compound & space group & theory & modulus of elasticity in shear [GPa] & elastic modulus [GPa] \\
\hline
Zr2Ni3 & Fdd2 & r2SCAN meta-GGA & 38 & 107 \\
ZrTiC & Imma & r2SCAN meta-GGA & 76 & 192 \\